We ran r2SCAN meta-GGA on the (112) surface of Fe2CoNi [P2/m] and found that its surface energy γ is 2.4 J/m^2.
When LiNaKAs [R3m, rhombohedral] is calculated with r2SCAN meta-GGA, the rigidity modulus is 13 GPa and the Young's modulus of elasticity is 29 GPa.
When Au₄Cu₉Sr [I4/mcm, tetragonal] is calculated with DFT (PBEsol), the room-temperature resistivity is 8 micro-ohm cm.
We ran r2SCAN meta-GGA on the (213̄0) Pd₅Ba surface [P6/mmm, hexagonal] and found that its surface energy γ is 1.3 J/m^2.
We ran Boltzmann equation in r²SCAN, with S's mass set to 127.6 on Sn₆Co₄Te₃S₃ [R3̄, rhombohedral] (temperature: 300, mass of: S, mass: 127.6) and found that its average lattice thermal conductivity at 300 K (BTE, r2SCAN) with the atomic mass of one element changed is 0.90 W/mK, its phonon thermal conductivity κ_ph in the highest-κ direction at 300 K, from the Boltzmann equation with r2SCAN and a modified mass for one element is 0.95 W/mK, its lowest directional κ_L at 300 K (r2SCAN, phonon BTE, mass of one element altered) is 0.88 W/mK, its κ_lat anisotropy ratio (max/min) at 300 K from the r2SCAN phonon BTE with mass substitution on a single element is 1.09, its direction-averaged κ_L at 300 K without isotope scattering (r2SCAN phonon BTE, modified atomic mass for one element) is 0.92 W/mK and its mean relative phonon linewidth at 300 K (BTE, r2SCAN, one element's mass changed) is 1.98 %.
We ran G0W0 from r²SCAN on Ca5Ge3 [I4/mcm] (start: r²SCAN) and found that its G0W0 quasiparticle lifetime of electrons 2 eV above the Fermi level is 7.4 fs, its G0W0 electron inelastic mean free path at 2 eV is 1.4 nm, its hot-hole lifetime at 2 eV (G0W0) is 2.5 fs, its inelastic mean free path (IMFP) of 2 eV holes from G₀W₀ is 0.8 nm and its G0W0 electron inelastic mean free path at 5 eV is 0.3 nm.
We ran r2SCAN meta-GGA on LuSc3Ir4 [Im-3m] and found that its rigidity modulus is 64 GPa and its Young's modulus of elasticity is 171 GPa.
When La4PtCTe2 [R-3m] is calculated with r2SCAN meta-GGA, the rigidity modulus is 31 GPa and the Young's modulus of elasticity is 80 GPa.